## La4Ag3Zn (P4/mmm)
DFT (r2SCAN) results
mean atomic volume: 27.4 Å³ per atom